Calculated properties

Crystal  Space group  System  Functional  Result
CdZnSeTe  Pm  +2% biaxial strain in the (001) plane, other dimensions held  HSE06@PBE  calculated band gap 1.23 eV
orthorhombic Ga2AlAs3  Imm2  +1.6% biaxial strain in the (001) plane, other dimensions held  PBE+D3(BJ)  calculated direct gap E_g,dir 0.576 eV